Calculations on BaPdInSn2 (space group I4mm) with PBEsol yield a bulk elastic modulus of 62 GPa. Calculations on the (001) surface of NiCu (space group I41/amd) (15.7 Å film) with HLE17 yield a DOS within ~0.2 eV of EF of 0.836 states/eV per atom, a near-EF spin polarization of -45.99 % and a max. atomic spin moment ms of 0.378 Bohr magnetons. Calculations on the (1 0 1) Mg5Y surface (space group P4/mmm) (6.7 Å slab) with r2SCAN (remark: doubtful) yield a DOS within ~0.2 eV of EF of 0.863 states/eV per atom. Calculations on a neutral Te vacancy in Ti5Te4 (space group I4/m) (27-atom cell, Ti-rich) with PBEsol yield an E_f of 2.15 eV. Calculations on a lead-on-aluminum substitution (site 2 of 3) in Ga2Al3AsSb4 (space group P1) (1 of 12 replaced) with r2SCAN yield a unit cell dimension a of 4.321 Å, a cell length b of 6.092 Å, a c lattice constant of 11.43 Å, a doped-site bond distance d_avg, averaged over the 4 nearest neighbours of 2.886 Å and a change in average atomic volume of 2.074 %. Calculations on CsAuTeSe2 (space group C2/c) with r2SCAN yield a theoretical max. energy gap near EF of 1.354 eV and a theoretical ε(lowest unoccupied) − ε(highest occupied) of 1.354 eV. Calculations on CaCd2SbBr3 (space group P4/mmm) with LDA yield a formation energy per atom of -1.07 eV atom⁻¹. With OFR2, we obtain for Rb2OsO4 (space group I-42m) a conduction-band effective mass of 3.09 m₀. With HSE06, we obtain for Fe substituting for V in TaNb4VN6 (space group R3) (1 in 4) an energy of substitution of 2.03 eV. Calculations on the (11-20) Zr2InN surface (space group R-3m) (4.9 Å slab) with r2SCAN+SOC yield a DOS within ~0.2 eV of EF of 0.491 states/eV per atom. With HSE06+D3(BJ), we obtain for a tellurium-on-selenium substitution (site 3 of 3) in Ge2SSe3 (space group Cm) (with 8.33% tellurium) a theoretical max. energy gap near EF of 1.679 eV and a theoretical ε(lowest unoccupied) − ε(highest occupied) of 1.679 eV. Calculations on an aluminum-on-chromium substitution in Cr2MoVN4 (space group P-6m2) (with 12.5% aluminum) with r2SCAN+rVV10 (remark: doubtful: the cells may be in different spin or electronic states, so their differences needn't come from the stated change) yield a DOS within ~0.4 eV of EF of 0.408 states/eV per atom and a net spin magnetic moment per cell of 18.9 Bohr magnetons. Calculations on the (1 0 0) MgCd2Hg2Te5 surface (space group Imm2) (9.2 Å slab) with r2SCAN yield an ionization potential (IP) of 5.45 eV. Calculations on Hf2Mo3Ge4 (space group P21/c) with r2SCAN yield an atomic volume of 16.4 Å3/atom. With PBEsol+D3(BJ), we obtain for Cl substituting for O (5-fold site) in Sr2ZnTeO6 (space group C2/m) (1 in 24) (remark: doubtful: it includes the strain energy of another functional's geometry) an energy of substitution of 3.02 eV. Calculations on the (100) surface of NaLi2AgI4 (space group I-42m) (6.6 Å film) with HSE06 yield a theoretical bandgap of 3.54 eV.